DFT results

- HfO2/SiO2 on (001) Si0.75Ge0.25 coherently strained to silicon, O atom (bonded to 2 Si at 1.62 to 1.64 Å with an angle of 131°; 4.7 Å from the defect's centre; 0.9 Å into the amorphous SiO2 from the Si0.75Ge0.25/SiO2 interface at the channel's upper face) at a Si vacancy with added 4 H (charge 0; 3.0 Å into the Si0.75Ge0.25 from the Si0.75Ge0.25/SiO2 interface at the channel's upper face) in a stack: PBEsol ΔSCF on HSE06 geometries (remark: atoms' shifts narrowly missed their lab check; one small model of the interface; the alloy is an ordered stand-in) O 1s binding energy shift with respect to the average peak position within the amorphous SiO2 on top of the channel without the defect -0.57 eV, initial-state component of the O 1s BE shift with respect to the mean line in the undefected amorphous SiO2 on the channel's upper face -0.11 eV, final-state effect on the O 1s core-level shift relative to the mean O 1s line of pristine amorphous SiO2 on the channel's upper face -0.46 eV